At the r2SCAN level, Mn$_3$Si$_2$Te$_6$ (space group P$\bar{3}$1c) shows an E$_f$ of -0.36 eV per atom.
At the r2SCAN level, Al$_2$Tm$_5$Si (space group Fmmm) shows an E$_f$ of -0.47 eV per atom.
At the r2SCAN+U level, V$_2$Cr$_2$O$_7$ (space group P$\bar{1}$) shows an atomic volume of 10.0 Å3/atom.
According to r2SCAN, RuRhO$_4$ (space group I4$_1$md) has an atomic volume of 10.4 Å3/atom.
According to HSE06, AlAgS$_2$ (space group Pmc2$_1$) has an E$_f$ of -0.89 eV per atom.
According to r2SCAN+D4, P$_4$N$_2$H$_4$S$_4$ (space group P1) has an atomic volume of 17.2 Å3/atom.
According to r2SCAN, KSr2ScSe4 (space group P2/c) has a calculated density of 4.19 g/cm^3, an E$_{compound}$ − E$_{competing}$ phases of 78 meV atom⁻¹ and an atomization energy per atom of 4.37 eV per atom.
According to r2SCAN, Sn$_2$Au$_2$AgTi (space group I$\bar{4}$2d) has an atomic volume of 21.6 Å3/atom.